InGeO₃ in P-31m, (10-10) surface, film thickness 18.5 Å by r²SCAN → calculated band gap 1.73 eV
calcium gold antimonide (Ca₂Au₆Sb), film with its surfaces parallel to the (10-10) planes, about 11 Å thick, orientation given in the ordered crystal's axes, with platinum in place of the outermost gold by r²SCAN → calculated band gap 0.00 eV
intermetallic VNi₃ in P6₃/mmc by mBEEF → calculated band gap 0.00 eV
intermetallic V₁₁Fe in Immm, (001) surface, film thickness 6.2 Å by HISS → calculated band gap 0.00 eV